Simulation summary

crystal, space group, system, theory, result
Mg4STe3, R3m, -, r2SCAN meta-GGA, computed energy band gap 2.43 eV
Pb3BaS4, Cmmm, +0.8% strain applied along the [010] axis, DFT (PBEsol), mean atomic volume 27.3 Å^3/atom
KPF6 (potassium hexafluorophosphate), R-3, -, HSE06 hybrid DFT, computed minimum vertical band gap 10.06 eV
WTi2, I4/mmm, biaxially strained by -3% in the (001) plane, r2SCAN+SOC, "density of states within about 0.2 eV of the Fermi energy 1.525 states/eV per atom; Fermi velocity averaged over the Fermi surface 2.825 10⁵ m/s; strain energy E_s 21.99 meV/atom; average in-plane normal stress (+ tensile, − compressive) -7.458 GPa"